First-principles data

| Formula | Space group | Case | Functional | Remark | Result |
|---|---|---|---|---|---|
| GaAs | F-43m | B on Ga's site at the As core of the perfect 60° dislocation, Burgers vector 1/2⟨110⟩, line along ⟨110⟩, glide plane (111), core structure: glide set, with a 5/7 ring and a single period, one defect per 16.0 Å of line | dielectric-dependent r2SCAN hybrid on r2SCAN geometries | the same calculation in r2SCAN missed its lab check in Si | defect–dislocation interaction energy at defect charge q = 0, with attraction counted as positive 0.65 eV |
| SiC | P63mc | Nb on Si's site at the Si core of the Frank partial of vacancy type, 4H polytype, Burgers vector 1/4[0001], line along ⟨11-20⟩, fault plane (0001), lowest core structure found, one defect per 12.3 Å of line | dielectric-dependent r2SCAN hybrid on r2SCAN geometries | the same calculation in r2SCAN missed its lab check in Si | defect–dislocation interaction energy at defect charge q = +1, with attraction counted as positive 1.33 eV |